According to r²SCAN+rVV10, monoclinic (P21/c) HfO2 with La on 6.25% of the cation sites and Nb on 6.25% of the cation sites (stress-free, one quasi-random Hf28La2Nb2O64 cell) has a crystal density of 9.653 g/cm3 and an effective polar phonon frequency ω_eff of 327 cm-1.

According to ωB97X-D3(BJ), gaseous WI3⁻ (quintet, anion of: tungsten triiodide) has a zero-point energy correction of 0.043 eV.

According to optB86b-vdW, monolayer PtSe2 on a polar monolayer of α-In2Se3-type Ga2Se3 (1×1 on 1×1 cells, the polar layer strained to fit, the polar layer's dipole away from PtSe2, which lies on its sixfold side) (remark: not checked against measurements) has an interlayer cohesive energy of 22.76 meV Å⁻², a vertical distance between the nearest atomic planes of adjacent layers of 2.900 Å and a ΔV (vacuum above minus vacuum below) of -1.255 V.

According to DD-PBE0, a-InGaZnO4 (cooled at 270 K/ps) with interstitial O (at a site where it rests at charge 0 as a peroxide ion, with O bonded to Zn at 2.00 Å, In at 2.09 Å, and O bonded to In at 2.12 Å, Zn at 2.27 Å, Zn at 2.32 Å) (remark: a learned potential made the glass; not checked against measurements, and a related check on crystals missed; a single hole may be bound too weakly; one site in one model; includes a lasting rearrangement of the glass) has an effective electron correlation energy (U) of 0.42 eV.

According to LAK on r²SCAN geometries, a Ga atom (bonded to 5 O; 4.00 Å from the defect) at interstitial H (charge -1; as a hydroxyl; nearest metals Zn at 2.3 Å, Ga at 2.3 Å, Zn at 2.6 Å, Zn at 2.7 Å and In at 2.7 Å) in a-InGaZnO (In:Ga:Zn = 4:2:3) (remark: such values missed their lab check; a learned potential made the glass; metals trap two of the electrons, and in HSE06 such forms are almost never as stable as charge +1) has a ⁷¹Ga C_Q of 15.3 MHz.

At the HSE06 on r²SCAN+rVV10 geometries level, antipolar o-ZrO2 (Pbca) with 6.25% Y cation substitution compensated by 1.56% vacancies on the O sublattice (εxx = εyy = +1% referred to the polar phase's (111) plane, this phase's own lowest-energy orientation, one SQS realization, Zr30Y2O63) (remark: not checked against measurements) shows an E_HOMO − E_HOMO(polar Pca2_1 film), anion-aligned of -0.09 eV and a lowest unoccupied level relative to that of the polar Pca21 film, aligned at the anions of 0.05 eV.

According to PBEsol ΔSCF on r²SCAN+rVV10 geometries, a C atom (in C3NiO3; bonded to O and Ni) of the adsorbed product of the step Ni(CO)4 → Ni(CO)3* + CO* on bare Ru(0001) (coverage 0.99 per nm²) (remark: not checked against measurements; the product may have lower forms) has a ΔBE(C 1s) vs. C bonded to O and Ni in Ni(CO)4(g), bare-surface work function added of -3.02 eV.

According to r²SCAN, B at the Si position next to Na in an interstitial position in α-quartz SiO2 (charge state 0) (remark: such values missed their lab check) has an initial-state O 1s core-level shift (CLS, binding-energy scale) from pristine bulk for one atom in the shell 3.0 Å from the defect center, higher in value of the shell's 2 site classes of 0.48 eV, an initial-state O 1s core-level binding energy shift relative to the pristine crystal for an atom 3.3 Å from the defect center of 0.59 eV, an initial-state Si 2p core-level binding energy shift relative to the pristine crystal for an atom 3.3 Å from the defect center of -0.38 eV, an initial-state O 1s core-level binding energy shift relative to the pristine crystal for an atom 3.5 Å from the defect center of 0.65 eV, an initial-state ΔEB(Si 2p), defective minus perfect crystal, for a single atom 3.8 Å from the defect centre (lower signed value of 2 site types there) of -0.48 eV and an initial-state Si 2p core-level shift (CLS, binding-energy scale) from pristine bulk for one atom in the shell 3.8 Å from the defect center, higher in value of the shell's 2 site classes of 0.37 eV.

At the RPBE level, B solute at the Σ3 (111)[1-10] STGB in fcc Cu (areal solute density 1/0.66 nm⁻²) (remark: only its sign in r2SCAN was checked against measurements) shows a ΔW_sep per solute atom (Rice-Wang), solute at the most stable site of either fracture surface, negative for embrittlement of -0.23 eV.

At the rev-vdW-DF2 level, SiClOH on Ru/Si-terminated RuSi(110) (CsCl prototype) shows a net Bader charge of the adsorbate of 0.19 e, a Δφ on adsorption at 0.97 nm² per adsorbate of -0.16 eV and a largest harmonic frequency of the adsorbed species of 3699 cm-1.

According to ωB97M-V//ωB97X-D3(BJ), gas-phase LuI3 fragmenting into LuI2 and atomic iodine (remark: not checked against measurements) has a ΔE_diss(0 K) of 3.72 eV.

According to a collision-limit estimate on PBE0-D3(BJ), the gas-phase reaction AsMe2(NHtBu) → AsMe2 + NHtBu (remark: not checked against measurements) has an upper bound on log10(k∞/s⁻¹) at 200 °C of -8.3, an upper bound on log10(k∞/s⁻¹) at 300 °C of -3.4 and an upper bound on log10(k∞/s⁻¹) at 400 °C of 0.1.